Computed values

compound & symmetry & system & functional & remark & work function [eV] \\
\hline
CaRuNiGa2 & I-4m2 & (100) surface, 8.3 Å film & r²SCAN & - & 3.96 \\
Np$_2$NSb(11$\bar{2}$0) slab & R$\bar{3}$m & 5.0 Å film & LDA & - & 3.63 \\
marcasite-type RuN$_2$(001) slab & - & 6.7 Å film & LDA & - & 4.39 \\
intermetallic CaZr$_4$Zn$_5$(101) slab & P4/mmm & 13.2 Å film & PBEsol & - & 3.76 \\
Sr$_6$GeN$_2$(010) slab & C2/m & 7.9 Å film & PBEsol & - & 2.50 \\
intermetallic BaMg$_2$AuZn(100) slab & I4mm & 4.5 Å film & MS1 & - & 2.57 \\
Ca4La2As3O2 & I4/mmm & (101) surface, 13.3 Å film & PBEsol & - & 2.20 \\
intermetallic NiAu$_4$Ag(110) slab & P4/mmm & 8.1 Å film & HSE06 & - & 4.83 \\
intermetallic TaCo(010) slab & Cmcm & 4.1 Å film & r2SCAN+rVV10 & - & 3.91 \\
Hf$_2$Co$_6$B (hafnium cobalt boride) & - & thin film exposing the (111) face, about 9 Å thick (on the ordered crystal's own axes), with Ni for the outermost Co & PBEsol & - & 4.84 \\
intermetallic SrLa$_2$(110) slab & I4/mmm & 10.6 Å film & r2SCAN+SOC & - & 2.61 \\
MgCu5 & C2/m & (100) surface, 15.5 Å film & PBEsol & - & 4.49 \\
intermetallic TiRhCu(110) slab & I4mm & 4.4 Å film & vdW-DF3-opt2 & - & 4.68 \\
Hf$_2$PbC (hafnium lead carbide) & P6$_3$/mmc & (11$\bar{2}$0) slab, 8.3 Å film & rev-vdW-DF2 & - & 3.88 \\
AuGa & Pnma & (110) surface, 4.7 Å film & SG4 & - & 4.41 \\
Zr$_4$VN$_4$ (zirconium vanadium nitride) & I4/m & (101) slab, 7.6 Å film & MS-PBEl & - & 3.03 \\
intermetallic MoPt$_3$(110) slab & Pmmm & 9.0 Å film & r2SCAN+SOC & - & 5.35 \\
Mo$_3$Zn$_2$N (molybdenum zinc nitride) & P4$_1$32 & (001) slab, 8.4 Å film & r2SCAN+D3(BJ) & - & 4.31 \\
intermetallic RuPdGa$_2$(110) slab & Fm$\bar{3}$m & 4.3 Å film & r2SCAN+SOC & - & 4.66 \\
Au$_8$Sb (gold antimonide) & - & thin film exposing the (110) face, about 13 Å thick, with Ag for the outermost Au & HISS & - & 4.15 \\
LaRhPdSbAs & P4/nmm & (100) surface, 4.5 Å film & HSE06 & - & 3.88 \\
RuAsTe(001) slab & P2$_1$/c & 11.7 Å film & HLE16 & doubtful & 5.65 \\
marcasite-type OsTe$_2$(010) slab & - & 16.0 Å film & LDA & - & 4.95 \\
intermetallic La$_8$PtAu$_2$ & - & thin film exposing the (110) face, about 10 Å thick (on the ordered crystal's own axes) & PBEsol & - & 2.83 \\
ZrSn$_2$Se$_6$ (zirconium tin selenide) & - & substitutional phosphorus on the selenium site ($\mathrm{P_{Se}}$) in a sheet, 1 in 24 & PBEsol & - & 5.97 \\
NbWSi$_2$C$_4$(11$\bar{2}$0) slab & P3m1 & 4.7 Å film & HSE06 & - & 4.28 \\
BaFeSi$_3$ (barium iron silicide) & I4mm & (100) slab, 6.4 Å film & PBEsol+SOC & - & 3.34 \\
Cu$_2$FeSnS$_4$ (copper iron tin sulfide) & I$\bar{4}$2m & (100) slab, 10.8 Å film & r²SCAN & not the ground state & 5.67 \\
intermetallic HfPd$_2$In & - & thin film exposing the (110) face, about 10 Å thick, with Sn for the outermost In & HSE06 & - & 4.27 \\
intermetallic TiW$_2$Mn(110) slab & F$\bar{4}$3m & 4.3 Å film & BLYP & - & 3.65 \\
LaYBiTe & R3m & (11-20) surface, 4.5 Å film & LDA & - & 3.43 \\
Ca$_3$Pd$_2$In$_3$Ge (calcium palladium indium germanide) & P$\bar{6}$2m & (10$\bar{1}$0) slab, 19.7 Å film & vdW-DF-cx & - & 2.55 \\